Simulation summary

According to HISS, a neutral nickel monovacancy in 2H-NiAgO2 (P63/mmc, No. 194) (32-atom cell) (remark: doubtful: the cells may differ in a second way, such as a distortion that only some of them made, so their differences needn't come from the stated change) has a largest spin moment on one atom of 1.342 μB.

At the LDA level, a (001)-oriented monoclinic NbCa2N3 surface (C2/c, No. 15) (10.5 Å film) shows a calculated smallest direct gap of 1.701 eV.

According to GW (G0W0@r²SCAN), bridgmanite (MgSiO3) (Pnma) has a calculated widest gap near the Fermi level of 9.124 eV and a calculated gap between filled and empty levels of 9.124 eV. In the lab, MgSiO3 (enstatite, Pbca) shows a band gap of 8.8 eV (300 K, normal-incidence specular reflectance).

At the HSE12s level, tetragonal Ga2NiCuZr8 (P422, No. 89) shows a density of states within about 0.4 eV of the Fermi level of 0.971 states/eV per atom.

At the r2SCAN level, substitutional silver (site 1 of 2) in ST12 Ge (1 in 48) shows a substitution energy of 1.94 eV.

At the r2SCAN level, a (11-20)-oriented rhombohedral SnPb2Mg2S5 surface (R-3m, No. 166) (7.9 Å film) shows an ionization potential of 5.09 eV.

At the DSH level, orthorhombic ZnCd2MgTe4 (Pmm2, No. 25) shows a calculated widest gap near the Fermi level of 2.421 eV and a calculated gap between filled and empty levels of 2.421 eV.

At the HSE06 level, a (110)-oriented tetragonal ZnCo2Ge surface (P4/mmm, No. 123) (4.0 Å film) shows a density of states within about 0.2 eV of the Fermi level of 0.281 states/eV per atom, a spin polarisation near the Fermi level of 14.73 % and a largest spin moment on one atom of 1.978 μB.